Q: What does DFT-PBEsol give for Co2Ta2Hf3 (C2/m, #12)?
A: The mass density is 14.18 g/cm³, the average nearest-neighbor distance ⟨dNN⟩ is 2.538 angstrom, the unit-cell edge length a is 10.75 angstrom, the b lattice parameter is 3.072 angstrom, the lattice parameter c is 7.953 angstrom and the angle between the a and c axes of the conventional cell is 115.1 degrees.